Calculated properties

* Cr<sub>6</sub>Cu<sub>2</sub>CN [Fm-3m], under biaxial strain of +3.6% in the (111) plane: PBE theoretical VBM–CBM gap 0.00 eV
* Mg<sub>2</sub>SnGeO<sub>6</sub> [R3], ε = +1.6% along [1-100], all other strain components zero: vdW-DF-C09 theoretical VBM–CBM gap 2.95 eV
* MgHg2CoO4 [Cm], on the lattice of MgCd2CoO4: HSEsol theoretical VBM–CBM gap 0.00 eV
* Ge7SiC8 [P3m1], +1.6% biaxial strain in the (0001) plane: GFN1-xTB (tight binding) theoretical VBM–CBM gap 0.00 eV